First-principles data

- monoclinic ZrO2, nickel-on-zirconium substitution, charge +2, spin 1, about C1 symmetry, nucleus: Ni with 6 O at 1.84 to 2.00 Å, part of the defect, 1.92 Å from the atom with the most spin: hybrid DFT (HSE06) (remark: not checked against measurements; a lower, rearranged state exists) nickel-61 quadrupolar coupling constant CQ 13.6 MHz, η 0.80